Computed values

Formula & Symmetry & Case & Method & Remark & Result \\
\hline
SrZn & Pnma & (001) slab, slab thickness = 6.2 Å & optB88-vdW & - & work function 2.76 eV \\
TiTa2WN4 & P3m1 & - & PET-OMAD-S (machine-learned potential) & - & compression modulus 308 GPa \\
chalcopyrite CuAlTe$_2$ & - & Al-site Hf (Hf$_\text{Al}$), dopant: Hf, 25% & MS0 & - & total magnetization of the cell 1 Bohr magnetons; largest atomic spin magnetic moment 0.574 Bohr magnetons \\
AgCuSb & P4/nmm & (001) slab, slab thickness = 12.6 Å & DFT-PBEsol & - & specific surface energy 0.57 J/m2 \\
Ir$_4$Co & R-3m & - & PBEsol+SOC & - & density of electronic states g(E) within roughly 0.2 eV on either side of the Fermi level 1.014 states/eV per atom; largest atomic spin magnetic moment 1.477 Bohr magnetons; maximum absolute m$_{orb}$ over all atomic sites 0.088 Bohr magnetons \\
Al$_6$NP$_4$As & Pm & neutral Al vacancy (V$_\text{Al}$) (site 4 of 6), 48-site supercell, all Δμ = 0 relative to the elemental phases & DFT-HSE06 & doubtful: it includes the strain energy of another functional's geometry & E$_f$ 5.24 eV \\
IrGe & Pnma & (110) slab, slab thickness = 7.5 Å & DFT-PBEsol & - & specific surface energy 1.96 J/m2 \\
RbCl2 & I4/mmm & - & r2SCAN+rVV10 & - & cell volume per atom 33.2 A^3/atom \\